Simulation summary

AlBN2 (space group Pm), C substituting for N (4-fold site), 1 in 16; HSE06@PBE; computed widest gap near the Fermi level 1.259 eV; computed gap between filled and empty levels 1.259 eV; net spin moment of the cell 1 μB; largest spin moment on one atom 0.195 μB
Ba2ZrRuO6 (space group P4/mmm), Cs at the Ba position (Cs_{Ba}), sublattice concentration 1/8; DFT-PBEsol; density of states within about 0.4 eV of the Fermi level 0.419 states/eV per atom; spin polarisation near the Fermi level 0.20 %; largest spin moment on one atom 0.436 μB